First-principles data

Compound	Space group	System	Functional	Mean outward shift of the defect site's first shell of neighbours [Å]	Largest shift of a host atom [Å]
MgSc3Fe8	R3m	neutral Fe vacancy (site 3 of 4), 36-atom cell	PBEsol	0.011	0.067